Calculated properties

* C16H13Cl5CoN4 (P-1): r2SCAN+rVV10 number of 3d electrons per cobalt atom in filled states 7.3, normalized first moment of the occupied Co 3d projected density of states about the VBM -2.10 eV, number of 2p electrons per carbon atom in filled states 2.5, normalized first moment of the occupied C 2p projected density of states about the VBM -6.30 eV, number of 2p electrons per nitrogen atom in filled states 3.1, normalized first moment of the occupied N 2p projected density of states about the VBM -6.74 eV
* Ca8 Ge5 O28 Si3 Zn4 (P1): r2SCAN shifted to the HSE06 gap direct optical absorption onset E_onset at 1 μm⁻¹ 5.58 eV, computed absorption threshold measured from the band-gap energy 0.26 eV, direct optical absorption onset E_onset at 10 μm⁻¹ 6.37 eV, direct contribution to the absorption coefficient at 589 nm 0.00 per μm, η_max of an ideal 0.5 μm thick solar cell (direct transitions only) 0.0 %
* Mo1 Pd1 Rh2 (Pmmn): r²SCAN distance between the nearest molybdenum and rhodium atoms 2.68 Å, distance between the nearest rhodium and palladium atoms 2.69 Å
* Rh1 Y6 Zn5 (Cmmm): r²SCAN bulk modulus K 72 GPa
* Cu4 Ga2 Ti1 Zn1 (P4/mmm): r²SCAN distance between the nearest copper and gallium atoms 2.54 Å, distance between the nearest copper and zinc atoms 2.54 Å, distance between the nearest titanium and copper atoms 2.64 Å
* Na3 Np2 Se6 Y1 (C2/m): r2SCAN+rVV10 magnitude of ms(Np) with SOC 3.58 μ_B, net spin moment with SOC 7.74 μB per formula unit
* As1 Sc2 Se1 (Pmmn): r²SCAN L* 60, CIE a* -1, color parameter b* -6, metric chroma C*ab 6
* melilite-type SrGdAl3O7 (Cmm2): r²SCAN c-axis hole mass mh,c 3.2 m₀, effective hole mass parallel to b 10 m₀
* Cs2Cu2P6O18·8H2O (P-1): r²SCAN distance between the nearest hydrogen and oxygen atoms 0.97 Å, distance between the nearest phosphorus and oxygen atoms 1.48 Å, distance between the nearest copper and oxygen atoms 1.95 Å, distance between the nearest cesium and oxygen atoms 3.07 Å
* Al1 Ba3 P3 (Pnma): r2SCAN+rVV10 principal component of the electric field gradient at the aluminum site -1.79 ×10²¹ V/m², aluminum electric field gradient (EFG) asymmetry parameter 0.26, unsigned quadrupole coupling constant (QCC) of Al 6.34 MHz, maximum aluminum nuclear quadrupole resonance (NQR) frequency 1.88 MHz
* silver(III) fluoride (Pnma): r²SCAN mean net atomic charge of Ag from Bader analysis 1.65 e, mean net atomic charge of F from Bader analysis -0.55 e
* Na4Ga3Si3O12Cl (P-43n): r²SCAN elastic stiffness C11 85.5 GPa, elastic stiffness C12 47.4 GPa, elastic stiffness C44 30.1 GPa
* In1 Mg6 Sn12 (R-3): r²SCAN average volume of magnesium atoms by Bader partitioning 8.1 Å^3, average volume of indium atoms by Bader partitioning 29.3 Å^3, average volume of tin atoms by Bader partitioning 34.0 Å^3
* Al3 Mn1 Sc4 (Pmmm): r²SCAN number of 3d electrons per scandium atom in filled states 2.0, DOS-weighted average of E − EF over occupied Sc 3d states -1.66 eV, number of 3d electrons per manganese atom in filled states 5.5, DOS-weighted average of E − EF over occupied Mn 3d states -3.10 eV, number of 3p electrons per aluminum atom in filled states 2.5, DOS-weighted average of E − EF over occupied Al 3p states -2.46 eV
* Ir1 Ru2 W1 (Amm2): r²SCAN interband contribution to ε2 at 3 eV 42, interband contribution to ε2 at 5 eV 14
* Ge1 Mg2 S4 (Pnma): r²SCAN average volume of magnesium atoms by Bader partitioning 5.8 Å^3, average volume of germanium atoms by Bader partitioning 12.8 Å^3, average volume of sulfur atoms by Bader partitioning 29.9 Å^3
* TiV2Au (P42/mmc): r²SCAN number of 3d electrons per titanium atom in filled states 3.0, DOS-weighted average of E − EF over occupied Ti 3d states -1.46 eV, number of 3d electrons per vanadium atom in filled states 4.0, DOS-weighted average of E − EF over occupied V 3d states -1.35 eV, number of 5d electrons per gold atom in filled states 9.4, DOS-weighted average of E − EF over occupied Au 5d states -5.74 eV
* Cl4 H1 Ir1 (C2/c): r2SCAN+rVV10 effective electron mass m*e (∥ [101]) 0.81 m₀, electron effective mass me* at 6° to [10−1] 16 m₀, me* along b 22 m₀
* Ga9 Mg3 Zn2 (Immm): r²SCAN unscreened free-carrier plasma energy ħω_p 6.57 eV, smallest principal value of unscreened ħω_p 5.74 eV, lowest plasmon energy 13.70 eV, −ε′/ε″ (633 nm) 0.56, fraction of incident sunlight absorbed by an opaque specimen 22 %, luminous transmittance of a 10 nm thick film 9 %
* Hf1 Ni1 Pt1 Sc1 (F-43m): r²SCAN number of 5d electrons per platinum atom in filled states 8.9, DOS-weighted average of E − EF over occupied Pt 5d states -4.46 eV
* Ir2 Si2 Sm1 (P4/nmm): r²SCAN (remark: 4f levels left out) computed band-gap energy 0.00 eV
* Cd1 Cl8 Co2 Tl1 (P-1): HSE06 computed band-gap energy 0.29 eV
* C3H4KN3O4 (C2/m): r2SCAN+rVV10 number of 2p electrons per nitrogen atom in filled states 4.0, normalized first moment of the occupied N 2p projected density of states about the VBM -4.65 eV, number of 1s electrons per hydrogen atom in filled states 0.4, normalized first moment of the occupied H 1s projected density of states about the VBM -7.04 eV
* Ca1 Ru1 Zn3 (Cmcm): r²SCAN principal component of the electric field gradient at the calcium site -3.52 ×10²¹ V/m², calcium electric field gradient (EFG) asymmetry parameter 0.13, unsigned quadrupole coupling constant (QCC) of Ca 3.48 MHz, maximum calcium nuclear quadrupole resonance (NQR) frequency 0.744 MHz, principal component of the electric field gradient at the ruthenium site -2.30 ×10²¹ V/m², ruthenium electric field gradient (EFG) asymmetry parameter 0.20